Task: estimate the PBE0-D3(BJ)/SMD//B3LYP-D4 with no outer waters result for the aqueous conversion of [WO2(C2HO4)(C2H2O4)(OH)(H2O)] (distorted octahedral, singlet, ligand bound by 2 carboxyl O, protonated at carboxyl O ×3) to [WO2(C2HO4)2(H2O)] (octahedral, singlet, ligand bound by 3 carboxyl O, protonated at carboxyl O ×2) (balanced by liquid water; ligand, in any protonation state: oxalate) (remark: not checked against measurements).
Answer: standard Gibbs energy difference (products − reactants) at 25 °C -5.2 kJ/mol

Q: What does scalar-relativistic r2SCAN give for an isolated pair of neutral Cu and Re atoms (lowest electronic state found, spin-unrestricted)?
A: The ⟨S²⟩ value at R = 0.8 Å is 2.04, the ⟨S²⟩ value at R = 0.9 Å is 2.06, the ⟨S²⟩ value at R = 1 Å is 2.09, the ⟨S²⟩ value at R = 1.1 Å is 2.10, the ⟨S²⟩ value at R = 1.2 Å is 6.01 and the ⟨S²⟩ value at R = 1.3 Å is 6.01.

Task: estimate the harmonic transition-state theory on RPBE//rev-vdW-DF2 result for Co(cyclo[CCHCHCHCH])* → Co* + cyclo[CCHCHCHCH]* on Si-terminated CoSi2(111) (remark: no saddle was found on the path).
Answer: log10 of the forward rate constant in s⁻¹ at 200 °C 4.0, log10 of the forward rate constant in s⁻¹ at 300 °C 5.9, log10 of the forward rate constant in s⁻¹ at 400 °C 7.2 and log10 of the reverse reaction rate per site in s⁻¹ at unit coverages and 300 °C 9.5

Task: estimate the harmonic transition-state theory on r2SCAN+rVV10//rev-vdW-DF2 result for MoO2I2(ads) → MoO2I(ads) + I(ads) on Mo(110) at an O precoverage of 10.7 nm⁻² (1.12 nm² cell) (remark: the same calculation in rev-vdW-DF2 missed its lab check on clean surfaces' barriers; the layer rearranges into a higher form than its reference, and a lower one may exist; it may split as it lands; the layer has a lower arrangement that the search missed; the barrier may be far too high, as the path may not begin at the reactant's lowest pose; no saddle was found on the path).
Answer: log10 of the forward rate constant in s⁻¹ at 200 °C 8.5, log10 of the forward rate constant in s⁻¹ at 300 °C 9.4 and log10 of the forward rate constant in s⁻¹ at 400 °C 10.0